Q: What does r2SCAN give for Cs2As2OF10 (P2_1/m, #11)?
A: The mean electron mass is 0.99 m_e.

Task: estimate the r2SCAN+U result for Na2Co(NO3)4 (P2_1/c, #14).
Answer: mean electron mass 21.00 m_e

Q: What does r2SCAN give for NaBa3NbO6 (R-3c)?
A: The mean electron mass is 1.20 m_e.

Q: What does r2SCAN+rVV10 give for ordered CdSnSb0.5P1.5 (C2, #5)?
A: The mean electron mass is 0.06 m_e.

Q: What does r2SCAN+rVV10 give for C14H18BrNOS (P21)?
A: The mean electron mass is 2.60 m_e.

Task: estimate the r2SCAN+rVV10 result for Ta2O5 (C2/m).
Answer: mean electron mass 0.49 m_e

Task: estimate the r2SCAN result for SrMg2(AsO4)2 (P-1).
Answer: mean electron mass 0.45 m_e

Task: estimate the r2SCAN result for Na4SnS4 (P-42_1c, #114).
Answer: mean electron mass 0.38 m_e

Q: What does r2SCAN give for Ca2ScInO5 (Cmc2_1, #36)?
A: The mean electron mass is 0.42 m_e.

Q: What does r2SCAN+rVV10 give for K4FeP2S8 (P-1, #2)?
A: The mean electron mass is 3.70 m_e.

Task: estimate the r2SCAN result for ZnRh2Se4 (Fd-3m).
Answer: mean electron mass 0.34 m_e

Q: What does r2SCAN+rVV10 give for KAmSiS4 (P2_1, #4)?
A: The mean electron mass is 11.00 m_e.